Calculated properties

ABW-type RbAlSiO4; DFT-r2SCAN; largest linear electro-optic coefficient: 1.25 pm/V; maximum n³r: 4.61 pm/V; largest n³r divided by the dielectric constant along the field: 0.62 pm/V
triclinic P2 Pd1 Si3 [No. 1]; HSE06+SOC; undoped electrical conductivity over relaxation time at room temperature: 0.0017 ×10¹⁸ per Ω m s; undoped electrical conductivity over relaxation time at 600 K: 0.17 ×10¹⁸ per Ω m s; undoped electrical conductivity over relaxation time at 900 K: 1.0 ×10¹⁸ per Ω m s
tetragonal Bi2 Ca4 O1 [No. 139]; r2SCAN+rVV10; single-axis rms displacement u_rms (Ca, 298 K): 0.109 Å; single-axis rms displacement u_rms (Bi, 298 K): 0.096 Å; single-axis rms displacement u_rms (O, 298 K): 0.170 Å
hexagonal Mn1 Na6 O4 [No. 186]; r2SCAN+U and HSE06; position of the strongest infrared absorption band: 442 cm-1; infrared intensity IIR of the strongest IR-active phonon: 737 km/mol; ΣI_IR: 3505 km/mol; ωLO,max: 562 cm-1